| Crystal | Space group | System | Method | Remark | Result |
|---|---|---|---|---|---|
| cubic diamond (carbon) | - | Pt$_{C}$, charge -1, spin 3/2, about Td symmetry, nucleus: C with 4 C at 1.49 to 1.56 Å, 2.59 Å from the atom with the most spin, mean of 12 alike | HSE | - | ¹³C isotropic hyperfine parameter a$_{iso}$ -1.70 MHz; ¹³C anisotropic hyperfine parameter b (A∥ = a + 2b) 0.46 MHz; spin density integrated over the atom's Voronoi cell 0.016 electrons; PAW-sphere s spin population of the atom -0.001 electrons; PAW-sphere p spin population of the atom -0.008 electrons |
| 4H-SiC | P63mc | vanadium (V, which isn't a vacancy) on Si's site next to a vacancy of C, 4H polytype, charge 0, spin 1/2, on the hexagonal site of C and the hexagonal site of Si, about Cs symmetry, nucleus: C with 3 Si at 1.86 to 1.89 Å and 1 V at 2.05 Å, 2.05 Å from the atom with the most spin, mean of 2 alike | r2SCAN on HSE06 geometries | in a test radical the isotropic part was over 25% off the all-electron value | ¹³C isotropic hyperfine parameter a$_{iso}$ -17.2 MHz; ¹³C anisotropic hyperfine parameter b (A∥ = a + 2b) -0.50 MHz |